Calculated properties

Calculations on the orthorhombic platinum monosilicide (001) surface (thickness t = 11.9 Å) with PBE (remark: doubtful: it includes the strain energy of another functional's geometry) yield a surface formation energy of 1.58 J/m^2.

With PBE, we obtain for the (11-20) surface plane of magnesium cadmium zinc sulfide MgCdZn2S4 (P3m1) (thickness t = 3.9 Å) (remark: doubtful: it includes the strain energy of another functional's geometry) a surface formation energy of 0.38 J/m^2.

Calculations on the (010) surface of Sc3InN4 (C2/m) (4.8 Å film) with PBE (remark: doubtful: it includes the strain energy of another functional's geometry) yield a surface formation energy of 2.53 J/m^2.

With LDA, we obtain for the C2Ge3Si3Sn2 (11-20) surface (R3m) (thickness t = 3.7 Å) a surface formation energy of 0.60 J/m^2.

With SevenNet-l3i5 (machine-learned potential), we obtain for the GeNiPdSi (010) surface (Pmn2_1) (thickness t = 5.7 Å) a surface formation energy of 1.02 J/m^2.

With PBE, we obtain for the ordered Mg0.25Zn0.75O (010) surface (Amm2) (thickness t = 4.0 Å) a surface formation energy of 2.61 J/m^2.

Calculations on the (001) surface plane of Nb (columbium) (Im-3m) (thickness t = 9.9 Å) with PBEsol (remark: doubtful: it includes the strain energy of another functional's geometry) yield a surface formation energy of 2.58 J/m^2. In the lab, Nb (Im-3m) shows a mean surface energy of 2.1 J/m² (high temperature, near melting point).

Calculations on the GeSi5W3 (100) surface (Fmm2) (thickness t = 6.8 Å) with r²SCAN+SOC (remark: doubtful: it includes the strain energy of another functional's geometry) yield a surface formation energy of 2.27 J/m^2.